Calculated properties

Within r²SCAN, Sc₂ZrNbN₄ (P4/mmm) is found to have a bulk modulus K of 255 GPa.